formula, symmetry, case, functional, remark, length of the most stretched Si–Si bond at 15% tensile strain [Å], length of the most stretched Si–Si bond at 17.5% tensile strain [Å], length of the most stretched Si–Si bond at 20% tensile strain [Å], length of the most stretched Si–Si bond at 22.5% tensile strain [Å]
TiSi2, Cmcm, "C49 structure, axes a < c < b, in tension along [100], other stresses relaxed", DFT-r2SCAN, past the first instability in r2SCAN, 2.654, 2.681, 2.708, 2.736